Computed values

| formula | space group | functional | result |
|---|---|---|---|
| rhombohedral LiBaB₉O₁₅ | R3̄c | DFT (LDA) | formation enthalpy -2.82 eV per atom |
| orthorhombic bismuth zinc oxyborate | Pba2 | DFT-PBE | compression modulus 88 GPa |